Simulation summary

When O₁₆SbSc₃Ti₅ [C2/m] (no spin) is calculated with DFT-r2SCAN, the formation energy is -3.2 eV/atom.
We ran DFT-HSE06 on Bi₂ClO₄Tb [P4/mmm] (remark: 4f levels left out) and found that its calculated least direct gap is 2.83 eV and its calculated band gap with spin-orbit coupling is 2.24 eV.